Calculated properties

## BaTe3O8 (P42/m, #84), gap: G0W0
derived from HSE06+D3, and from the Bethe-Salpeter equation (on r2SCAN's bands, from G0W0's gap), with any spin-orbit correction results
first bright exciton energy with spin-orbit correction: 4.19 eV

## CuRhO2 (R-3m, #166), temperature: 300
Boltzmann equation in PET-MAD, on a structure that the potential relaxed and DFT didn't results
relative coherence contribution to the lattice thermal conductivity at 300 K (BTE, machine-learned potential): 0.00 %
fraction of the scattering of heat-carrying phonons arising from four-phonon (4ph) processes at 300 K in a Boltzmann transport calculation with a machine learning interatomic potential (MLIP): 24.0 %
MFP below which phonons contribute 50% of κ_lat at 300 K (ML potential, BTE): 52.4 nm
a-axis lattice thermal conductivity at 300 K (BTE, machine-learned potential): 45.16 W/mK
κL along b at 300 K (BTE, MLIP): 45.16 W/mK
lattice thermal conductivity along the c axis at 300 K (BTE, MLIP): 47.41 W/mK

## γ-MoC (P-6m2), (21-30) surface
r²SCAN results
γ_surf: 3.6 J/m²

## LuZnHfN3 (R3m), temperature: 300
Boltzmann equation in r2SCAN+rVV10 results
average κ_lat (r2SCAN+vdW, 300 K): 12.7 W/mK
minimum principal component of κph(300 K) from the BTE at the r²SCAN level: 9.33 W/mK
ratio of largest to smallest principal lattice thermal conductivity at 300 K from the phonon Boltzmann equation at the r²SCAN level: 1.54
⟨Γ/ω⟩ (phonon BTE, r2SCAN, 300 K): 1.80 %
r2SCAN BTE coherent share of κ_lat at 300 K: 2.00 %

## LiSrO (P4/nmm, #129)
GGA-PBEsol results
magnetic moment per atom: 0.0 μB per atom

## ErIrBe4 (F-43m, #216)
r²SCAN results
volume: 12 Å^3/atom

## LaBe2B2O6F (Pmn21, #31)
r2SCAN, static, by perturbation theory results
static SHG d_max (parallel polarizations): 1.55 pm/V
static Kurtz–Perry effective NLO coefficient dKP: 1.27 pm/V

## W5Re3 (P-4m2)
r2SCAN with the coupling to phonons results
γ (r2SCAN): 33.99 mJ/(mol K²)

## Cu2AgSnP7 (P21/m, #11), temperature: 300
r²SCAN results
lattice thermal conductivity κL in the c direction at 300 K from the phonon BTE with the r2SCAN functional: 2.93 W/mK

## VRuB4 (Pmmn, #59)
r²SCAN results
heat of formation: -0.4 eV atom⁻¹

## LaGaO (Cmcm), (130) surface
r²SCAN results
work function Φ: 2.5 eV

## YbMn4Be10As10 (C2/m, #12)
r²SCAN results
heat of formation: -0.4 eV atom⁻¹

## TiSn3Ge4O16 (P2, #3)
r²SCAN results
B0: 232 GPa

## TiTaB2 (Amm2, #38)
r²SCAN results
magnetic moment per atom: 0.0 μB per atom

## Cu3Hg2Ga3Ge4Te16 (P-4), temperature: 300
derived from AMSET without the carriers' screening of phonons (r2SCAN's bands fitted to HSE06's, with spin-orbit coupling), and from the phonons' Boltzmann equation (r2SCAN) results
n-type zT_max at 600 K with κ_lat extrapolated from 300 K: 0.92

## MgTaN2 (I41/amd), (100) surface
r²SCAN results
γ_surf: 1.5 J/m²

## CaHf3S6 (C2/m)
r2SCAN+rVV10 results
calculated energy band gap: 0.0 eV

## SnTe4 (R-3m, #166)
rev-vdW-DF2 results
magnetic moment per atom: 0.0 μB per atom

## Au3TaTe4 (P-43m, #215)
r2SCAN+rVV10 results
volume: 30 Å^3/atom

## Ti4NbN4 (P3m1, #156)
isotropic Eliashberg theory in r2SCAN results
Tc from the isotropic Eliashberg equations using r2SCAN with any SOC correction applied: 8.6 K

## LiHgAsS4 (I-4, #82)
r2SCAN+rVV10 results
heat of formation: -0.4 eV atom⁻¹

## Cu3AlGeS5 (Cc), (111) surface
r²SCAN results
remark: may be polar
γ_surf: 0.6 J/m²

## Li2PbTeO6 (R3, #146)
DD-r2SCANH with spin-orbit coupling results
excess of the smallest direct bandgap over the fundamental bandgap at the DD-r2SCANH level: 0.18 eV

## Li2Ti4O9 (P-3c1, #165), (0001) facet
r²SCAN results
γ_surf: 1.1 J/m²